DFT results

ωB97M-V//r2SCAN+rVV10 gives Ti(OiPr)4 adsorbed on a free monolayer of h-BN (intact molecule, surface coverage 0.74 nm^-2) (remark: not checked against measurements) an adsorption energy (negative if bound) of -1.07 eV. HSE06 hybrid DFT predicts that oxygen vacancy near the a-Al₂O₃/a-InGaZnO₄ interface (at a depth of 3.9 Å in amorphous InGaZnO₄ from interface 2, with 3 Ga and 1 Zn nearest neighbors) (remark: one site in one model; one charge is only metastable; not converged with the cell's size; an unsure charge correction; a lower structure may be missing; this method missed its lab check) has a transition level above valence band of amorphous InGaZnO4 (+2/+1) of 3.83 eV, a transition level below conduction band of amorphous InGaZnO4 (+2/+1) of -1.20 eV, a transition level above valence band of amorphous Al2O3 (+2/+1) of 3.74 eV and a transition level below conduction band of amorphous Al2O3 (+2/+1) of 1.70 eV.